At the r²SCAN ΔSCF on r²SCAN+rVV10 geometries level, a C atom (bonded to 3 H and C; 4.4 Å above the adsorbate-free surface's top heavy atom) of intact adsorbed acetylacetone (enol) on OH-terminated m-HfO<sub>2</sub>(001) (7.6 bridging OH nm⁻²) (adsorbed at an areal density of 0.95/nm²) (remark: not checked against measurements; at best metastable, as a reacted form is lower) shows a C 1s binding energy shift relative to C bonded to 3 H and C in gas-phase Hacac (1.49 Å from its heavy neighbor) of -0.27 eV, an initial-state part of the C 1s shift (relative to C bonded to 3 H and C in gaseous Hacac, 1.49 Å from its heavy neighbour) of 0.61 eV and a final-state (screening) part of the C 1s shift (relative to C bonded to 3 H and C in gaseous Hacac, 1.49 Å from its heavy neighbour) of -0.88 eV.

At the r²SCAN on HSE06 geometries level, a pair made of a scandium atom occupying a gallium lattice site and a boron atom occupying a gallium lattice site in gallium nitride (charge +1, spin 1/2, about Cs symmetry, nucleus: Sc with 4 N at 2.05 to 2.16 Å, part of the defect, 3.17 Å from the atom with the most spin) (remark: not checked against measurements) shows a C<sub>Q</sub>(⁴⁵Sc) of -11.4 MHz.

At the BEEF-vdW on rev-vdW-DF2 geometries level, an ordered monolayer of the thiol C10H5F17S (R-SH → RS* + H*, R = 1H,1H,2H,2H-perfluorodecyl, H* on a surface anion) on bare rutile TiO<sub>2</sub>(110) (grafting density 2.09 molecules/nm², 2 per simulation cell) (remark: this kind of calculation missed its lab check; sensitive to the slab's thickness; such changes were mostly too negative) shows a work function change upon coating (vacuum level shift, no band bending) of -0.02 eV.

At the r²SCAN+rVV10 level, RuCp2 adsorbed on a free monolayer of MoSe2 (molecular adsorption, coverage 0.66 nm⁻²) shows a q<sub>ads</sub> (Bader, net) of -0.01 e and a vacuum level shift ΔE<sub>vac</sub> due to adsorption of -0.12 eV.

At the HSE06//r²SCAN+rVV10 level, the removal of one surface atom as H2O(g) on rearranged form of amorphous SiO2 with free OH, after adsorbing 5.5 HCl per nm² (1.45 nm² cell) (remark: not checked against measurements; a rebuilt layer, which a real surface needn't reach; an upper bound; one patch of a glass that a learned potential made) shows an energy of removal at the most favourable site found, using surface ligands where any are needed of 1.02 eV.

According to PBE0-D3(BJ)/SMD//B3LYP-D4, Ge–Ge bond scission in the Ge model cluster GeH<sub>2</sub>(GeH<sub>3</sub>)–GeH<sub>3</sub> by F⁻(aq) (1 extra explicit H2O, etchant concentration 1 mol/L, direct, adduct-free) (remark: this method missed its lab check; no saddle was found, so a constrained structure stands in for it; in ωB97M-V/SMD it lies below a neighboring minimum, so is no barrier from that side; with so few waters the separated reactants lie too high, so the etchant seems too reactive) has a relative Gibbs free energy of TS1 (Ge-F bond making, Ge-Ge bond breaking, 25 °C, separated reactants = 0) of 102.2 kJ/mol.

At the HSE06 on r²SCAN geometries level, a Zn atom (bonded to 4 O at 1.90 to 2.09 Å) in amorphous In-Ga-Zn-O (In:Ga:Zn = 5:1:3) (pristine structure from quench run 6) (remark: such values missed their lab check; a learned potential made the glass) shows a ⁶⁷Zn quadrupolar coupling constant C_Q of 27.9 MHz.

At the binary-encounter-Bethe (BEB) theory on G0W0 levels//ωB97X-D3(BJ) level, gaseous GaMe2(nPr) (name: dimethyl(propyl)gallium) (remark: not checked against measurements) shows a 70 eV total electron ionisation (EI) cross-section of 18.9 Å², a 100 eV total electron ionisation (EI) cross-section of 18.3 Å², a 200 eV total electron ionisation (EI) cross-section of 14.6 Å², a 500 eV total electron ionisation (EI) cross-section of 8.72 Å² and a 1000 eV total electron ionisation (EI) cross-section of 5.38 Å².

According to r²SCAN on HSE06 geometries, Zn on Si's site next to interstitial Cr in diamond cubic Si (Fd-3m) (charge -1, spin 5/2, about C3v symmetry, nucleus: Cr with 1 Zn at 2.48 Å and 9 Si at 2.51 to 2.78 Å, part of the defect and with the most spin) (remark: transition-metal guests' couplings missed their lab check; the orbital term is left out, and may be large; in a test radical the isotropic part was over 25% off the all-electron value) has an isotropic ⁵³Cr hyperfine coupling constant of 5.54 MHz and a b(⁵³Cr) (hyperfine convention A∥ = a<sub>iso</sub> + 2b) of 0.19 MHz.

According to binary-encounter-Bethe (BEB) theory on Hartree-Fock orbitals with an ωB97M-V threshold, gaseous SbCl3(PMe3) (name: trichloro(trimethylphosphine)antimony) (remark: not checked against measurements) has a 70 eV total electron ionisation (EI) cross-section of 25.1 Å², a 100 eV total electron ionisation (EI) cross-section of 23.9 Å², a 200 eV total electron ionisation (EI) cross-section of 18.4 Å², a 500 eV total electron ionisation (EI) cross-section of 10.5 Å² and a 1000 eV total electron ionisation (EI) cross-section of 6.29 Å².

At the LAK + Landauer transport level, interstitial H at the asymmetric 52.2° grain boundary (3 -4 0)/(2 -11 10) (Σ75) in bcc Mo (site ranked 148 of 210 from the most stable by a learned potential, 0.67 solute atoms per nm²) (remark: the same calculation in r2SCAN missed its lab check on pure metals' clean boundaries) shows a solute-induced increase in specific grain boundary resistance of 0 fΩ m², a Sharvin-corrected specific resistance of 0.999 fΩ m², an average probability that an electron coming from the (3 -4 0) grain is reflected of 53.5 %, an average probability that an electron coming from the (2 -11 10) grain is reflected of 52.8 % and a Landauer conductance divided by cross-sectional area of 0.5322 ×10¹⁵ S/m².

At the optB86b-vdW level, 5-layer MoS<sub>2</sub> with AbA BcB CaC AbA CaC stacking (bottom-up stacking notation, uppercase anions) (remark: not checked against measurements; this method probably binds layers somewhat too strongly) shows an areal binding energy per interlayer interface of 25.23 meV/Å^2.